Simulation summary

[HSE06 on r²SCAN geometries] amorphous InGaZnO4 quenched at 270 K/ps, O atom (neighbours Ga at 1.82 Å (which has 4 O), In at 2.11 Å (5 O), In at 2.12 Å (4 O); 2.46 Å from the defect) at an O vacancy with one H 3.0 Å away (charge 0; as H on metal; the missing O was bonded to 1 In, 1 Ga and 1 Zn; the metals nearest to the vacant site are Zn at 1.7 Å, In at 2.1 Å, Ga at 2.5 Å, Zn at 3.2 Å and Zn at 3.5 Å) (remark: a learned potential made the glass; this form is never the stable one in HSE06): local s spin magnetization inside the PAW sphere = 0.005 electrons, p contribution to the atom's net spin in its projector augmented-wave (PAW) sphere = 0.053 electrons